DFT results

formula	case	method	remark	result
melt-quenched amorphous O0.7143Ta0.2857	Pt_Ta, mean over sites	HSE06 hybrid DFT	this method failed its lab check; a learned potential made the glass	effective correlation energy U (charge -1) 1.73 eV; effective correlation energy U (charge -2) -0.24 eV; effective correlation energy U (charge -3) 1.55 eV
melt-quenched amorphous O0.625Al0.25Hf0.125	V_Al, mean over sites	HSE06 hybrid DFT	this method failed its lab check; a learned potential made the glass	effective correlation energy U (charge -2) -0.15 eV